Simulation summary

With rev-vdW-DF2, we obtain for monoclinic VSnS2Se2 [P2/m] a lattice parameter along the a axis of 5.713 Å, a b-axis lattice constant of 3.480 Å, a cell length c of 6.535 Å, a theoretical density of 5.008 g/cc, an average nearest-neighbor distance of 2.474 Å and a β (conventional cell) of 91.39 degrees.

Calculations on tetragonal PtAg3Zn4(110) surface [P4/mmm] (6.1 Å film) with r2SCAN (remark: doubtful) yield an electronic density of states near the Fermi level (within about 0.2 eV) of 0.415 states/eV per atom.

With PBEsol, we obtain for tetragonal TaNbCrFe [P4mm] a net spin moment of 0.06 μ_B/atom.

With r2SCAN+rVV10, we obtain for 211 MAX phase Ta2AlC an electronic density of states near the Fermi level (within about 0.4 eV) of 0.288 states/eV per atom.